Computed values

At the r2SCAN level, BaPtAg in P-6m2 shows an elastic constant (C11) of 101 GPa, an elastic constant (C12) of 75.2 GPa, an elastic constant (C13) of 32.2 GPa, an elastic constant (C33) of 65.0 GPa and an elastic constant (C44) of 20.0 GPa.
At the r2SCAN+rVV10 level, ordered Sr₀.₅Ca₀.₅YSe₂ in P2/m, #10 shows an elastic constant (C11) of 119 GPa, an elastic constant (C12) of 32.5 GPa, an elastic constant (C13) of 47.6 GPa, an elastic constant (C22) of 120 GPa, an elastic constant (C23) of 48.2 GPa and an elastic constant (C33) of 105 GPa.
At the r2SCAN level, Sc₄MgPd₅ in P4/mmm, #123 shows an elastic constant (C11) of 159 GPa, an elastic constant (C12) of 97.8 GPa, an elastic constant (C13) of 91.9 GPa, an elastic constant (C33) of 165 GPa, an elastic constant (C44) of 44.7 GPa and an elastic constant (C66) of 50.1 GPa.
At the r2SCAN+rVV10 level, C₂₀H₃₂CdN₄O₆S₂ in P-1, #2 shows an elastic constant (C45) of 2.3 GPa, an elastic constant (C46) of 1.8 GPa and an elastic constant (C56) of -1.7 GPa.
According to r2SCAN, Dy₃NSe₃ in Pnma, #62 has an elastic constant (C11) of 107 GPa, an elastic constant (C12) of 35.8 GPa, an elastic constant (C13) of 44.6 GPa, an elastic constant (C22) of 139 GPa, an elastic constant (C23) of 45.5 GPa and an elastic constant (C33) of 94.4 GPa.
At the r2SCAN+U level, Ba₃Fe₂TiO₈ in Ama2, #40 shows an elastic constant (C44) of 75.3 GPa, an elastic constant (C55) of 48.7 GPa and an elastic constant (C66) of 42.7 GPa.
According to r2SCAN, ZrRhIrPt in Pmmm, #47 has an elastic constant (C11) of 397 GPa, an elastic constant (C12) of 191 GPa, an elastic constant (C13) of 181 GPa, an elastic constant (C22) of 406 GPa, an elastic constant (C23) of 174 GPa and an elastic constant (C33) of 409 GPa.
According to r2SCAN+rVV10, C4H9CdCl3N2O in P21/c has an elastic constant (C44) of 5.6 GPa, an elastic constant (C55) of 4.0 GPa, an elastic constant (C66) of 10.3 GPa, an elastic constant (C15) of -1.0 GPa, an elastic constant (C25) of 0.4 GPa and an elastic constant (C35) of -1.2 GPa.
According to r2SCAN, Ni₅InP in P4/mmm, #123 has an elastic constant (C11) of 277 GPa, an elastic constant (C12) of 166 GPa, an elastic constant (C13) of 130 GPa, an elastic constant (C33) of 295 GPa, an elastic constant (C44) of 80.6 GPa and an elastic constant (C66) of 115 GPa.
According to r2SCAN, Ta6S in P-1 has an elastic constant (C44) of 106 GPa, an elastic constant (C55) of 62.2 GPa, an elastic constant (C66) of 93.0 GPa, an elastic constant (C14) of 5.3 GPa, an elastic constant (C15) of -21.8 GPa and an elastic constant (C16) of 7.3 GPa.
At the r2SCAN+rVV10 level, Ba₂AgBi in Fm-3m, #225 shows an elastic constant (C11) of 58.1 GPa, an elastic constant (C12) of 17.7 GPa and an elastic constant (C44) of 16.7 GPa.
At the r2SCAN level, Y2MgAu in P4/mmm shows an elastic constant (C11) of 98.7 GPa, an elastic constant (C12) of 57.3 GPa, an elastic constant (C13) of 44.0 GPa, an elastic constant (C33) of 66.2 GPa, an elastic constant (C44) of 37.6 GPa and an elastic constant (C66) of 40.8 GPa.
At the r2SCAN level, TiTaAl₂ in P4/mmm, #123 shows an elastic constant (C11) of 198 GPa, an elastic constant (C12) of 141 GPa, an elastic constant (C13) of 103 GPa, an elastic constant (C33) of 217 GPa, an elastic constant (C44) of 133 GPa and an elastic constant (C66) of 121 GPa.
At the r2SCAN level, YTi₃Bi₄ in Fmmm, #69 shows an elastic constant (C11) of 155 GPa, an elastic constant (C12) of 39.1 GPa, an elastic constant (C13) of 37.6 GPa, an elastic constant (C22) of 138 GPa, an elastic constant (C23) of 49.2 GPa and an elastic constant (C33) of 146 GPa.
According to r2SCAN, MnAg₂Au₅ in I4/mmm, #139 has an elastic constant (C11) of 158 GPa, an elastic constant (C12) of 114 GPa, an elastic constant (C13) of 123 GPa, an elastic constant (C33) of 159 GPa, an elastic constant (C44) of 46.0 GPa and an elastic constant (C66) of 28.3 GPa.
At the r2SCAN+rVV10 level, C₇H₅Cl₂FN₂O₃ in P-1, #2 shows an elastic constant (C24) of -2.7 GPa, an elastic constant (C25) of -0.8 GPa, an elastic constant (C26) of 5.4 GPa, an elastic constant (C34) of -2.1 GPa, an elastic constant (C35) of -4.4 GPa and an elastic constant (C36) of 4.1 GPa.
At the r2SCAN level, La₂Pt₂Ge in Immm, #71 shows an elastic constant (C44) of 23.2 GPa, an elastic constant (C55) of 22.8 GPa and an elastic constant (C66) of 33.2 GPa.
According to r2SCAN+rVV10, C8H8Cl2O6 in P21/c has an elastic constant (C11) of 90.8 GPa, an elastic constant (C12) of 6.6 GPa, an elastic constant (C13) of 8.0 GPa, an elastic constant (C22) of 34.7 GPa, an elastic constant (C23) of 7.0 GPa and an elastic constant (C33) of 21.3 GPa.
At the r2SCAN+rVV10 level, La3YAs4 in Cmmm shows an elastic constant (C11) of 133 GPa, an elastic constant (C12) of 25.0 GPa, an elastic constant (C13) of 63.7 GPa, an elastic constant (C22) of 173 GPa, an elastic constant (C23) of 25.0 GPa and an elastic constant (C33) of 133 GPa.
According to r2SCAN, CaLa₂HfP₄ in P2/m, #10 has an elastic constant (C44) of 63.3 GPa, an elastic constant (C55) of 62.8 GPa, an elastic constant (C66) of 53.4 GPa, an elastic constant (C15) of -18.9 GPa, an elastic constant (C25) of 18.4 GPa and an elastic constant (C35) of -3.0 GPa.
According to r2SCAN+rVV10, Rb₄Au₆S₅ in P-62c, #190 has an elastic constant (C11) of 34.9 GPa, an elastic constant (C12) of 17.4 GPa, an elastic constant (C13) of 17.4 GPa, an elastic constant (C33) of 31.3 GPa and an elastic constant (C44) of 9.0 GPa.
According to r2SCAN+rVV10, BaSr₅Te₆ in C2/m, #12 has an elastic constant (C44) of 30.5 GPa, an elastic constant (C55) of 30.6 GPa, an elastic constant (C66) of 22.8 GPa, an elastic constant (C15) of -10.9 GPa, an elastic constant (C25) of 10.8 GPa and an elastic constant (C35) of 0.0 GPa.
According to r2SCAN, Sc₅HfNi₆ in Immm, #71 has an elastic constant (C11) of 191 GPa, an elastic constant (C12) of 88.4 GPa, an elastic constant (C13) of 89.3 GPa, an elastic constant (C22) of 187 GPa, an elastic constant (C23) of 89.8 GPa and an elastic constant (C33) of 183 GPa.
According to r2SCAN+U, Mn₃Ti₃Sb₂O₁₆ in P1, #1 has an elastic constant (C44) of 51.0 GPa, an elastic constant (C55) of 52.2 GPa, an elastic constant (C66) of 66.9 GPa, an elastic constant (C14) of -2.2 GPa, an elastic constant (C15) of 8.5 GPa and an elastic constant (C16) of -0.8 GPa.
According to r2SCAN, ScPtCu₄ in F-43m, #216 has an elastic constant (C11) of 246 GPa, an elastic constant (C12) of 120 GPa and an elastic constant (C44) of 55.6 GPa.
According to r2SCAN, LaYPd₄Ge₂ in P-6m2, #187 has an elastic constant (C11) of 185 GPa, an elastic constant (C12) of 99.7 GPa, an elastic constant (C13) of 76.0 GPa, an elastic constant (C33) of 111 GPa and an elastic constant (C44) of 31.0 GPa.
According to r2SCAN, YZrRu₄ in F-43m, #216 has an elastic constant (C11) of 259 GPa, an elastic constant (C12) of 178 GPa and an elastic constant (C44) of 63.5 GPa.
According to r2SCAN, V₄Ru₅In in P4/mmm, #123 has an elastic constant (C11) of 362 GPa, an elastic constant (C12) of 164 GPa, an elastic constant (C13) of 173 GPa, an elastic constant (C33) of 289 GPa, an elastic constant (C44) of 104 GPa and an elastic constant (C66) of 103 GPa.
According to r2SCAN, Ca₃C₃S in Cm, #8 has an elastic constant (C46) of 11.9 GPa.
According to r2SCAN, β-NaFeO2-type CdGeN₂ has an elastic constant (C44) of 76.8 GPa, an elastic constant (C55) of 57.9 GPa and an elastic constant (C66) of 83.9 GPa.
According to r2SCAN+U, CaFeV(P2O7)2 in P1 has an elastic constant (C45) of 11.9 GPa, an elastic constant (C46) of -2.4 GPa and an elastic constant (C56) of 3.5 GPa.
According to r2SCAN, VWCoIr in Pmmm has an elastic constant (C44) of 170 GPa, an elastic constant (C55) of 191 GPa and an elastic constant (C66) of 168 GPa.